First-principles data

Within r2SCAN+rVV10 with HSE06 band edges, Pm-3m TbHg(110) on Fdd2 Ba3P4(100) (remark: this method failed a lab check: a barrier's change between two metals on one substrate; 4f levels left out) is found to have an electron Schottky barrier of 0.157 eV and a hole Schottky barrier of 0.913 eV.
Within r2SCAN+rVV10, Fm-3m Al(111) on F-43m GaSb(111)A, fit 3 is found to have a shortest interatomic distance across the interface of 2.53 Å.
Within r2SCAN+rVV10 with HSE06 band edges, P42/mnm ZnSb2O6(100) on Pm-3m KZnF3(100) is found to have a VBM of ZnSb2O6 relative to KZnF3 of 0.635 eV and a CBM of ZnSb2O6 relative to KZnF3 of -2.93 eV.
Within r2SCAN+rVV10 with HSE06 band edges, a MoTe2(0001) [P6_3/mmc]/Al2O3(0001) [R-3c] stack is found to have a VBM of MoTe2 relative to Al2O3 of 2.04 eV and a CBM of MoTe2 relative to Al2O3 of -4.95 eV.
Within r2SCAN meta-GGA, A15 Nb3In is found to have a formation energy from the elements of -0.05 eV/atom.
a RbF(100) [Fm-3m]/InN(10-10) [P6_3mc] stack was studied in r2SCAN+rVV10 with HSE06 band edges, where its VBM of RbF relative to InN equals -3.81 eV and its CBM of RbF relative to InN equals 3.25 eV.
Within r2SCAN+rVV10 with HSE06 band edges, I4/mmm In(001) on Pnma YF3(010) (remark: this method failed a lab check: a barrier's change between two metals on one substrate) is found to have an electron Schottky barrier of 3.34 eV and a hole Schottky barrier of 6.97 eV.
Within r2SCAN+rVV10, NaCl(100) [Fm-3m]/KMgH3(110) [Pm-3m], lattice match 2 is found to have a work per unit area to separate the interface into two free surfaces of 0.348 J m⁻², a shortest interatomic distance across the interface of 2.25 Å and an interface dipole (ID) of -0.336 eV.
BaCdPF in P4/nmm was studied in an estimate of the branch point (r2SCAN+rVV10), where its branch-point energy relative to the valence band maximum equals 0.07 eV.
Within r2SCAN+rVV10 with HSE06 band edges, a Cu3Al(100) [Pmmn] contact to AlGaAs2(100) [P-4m2] [zincblende (110)] (remark: this method failed a lab check: a barrier's change between two metals on one substrate) is found to have an electron Schottky barrier of 0.851 eV and a hole Schottky barrier of 0.899 eV.
AgGaS2(110) [I-42d]/InOF(100) [Fddd] was studied in r2SCAN+rVV10, where its work per unit area to separate the interface into two free surfaces equals 1.54 J m⁻², its shortest interatomic distance across the interface equals 1.94 Å and its interface dipole (ID) equals -0.473 eV.
Within r2SCAN+rVV10, VTc(110) [Pm-3m]/SnF4(001) [I4/mmm], lattice match 2 is found to have a shortest interatomic distance across the interface of 2.02 Å and an interface dipole (ID) of -2.56 eV.
InZr2SnTe2 in P-4m2 was studied in r2SCAN meta-GGA, where its magnetic moment equals 0.00 μB per atom.
PdTe2(0001) [P-3m1]/PbTiO3(100) [P4mm] was studied in r2SCAN+rVV10, where its shortest interatomic distance across the interface equals 3.08 Å and its interface dipole (ID) equals 0.0113 eV.
Au3Ta/Al2O3 was studied in r2SCAN with HSE06 band edges (remark: a learned potential made the glass; doubtful), where its hole Schottky barrier equals 3.85 eV.
Ru3Pt/HfSiO4 was studied in r2SCAN meta-GGA (remark: a learned potential made the glass; this method failed a lab check: effective work function on HfO₂), where its effective work function equals 4.82 eV.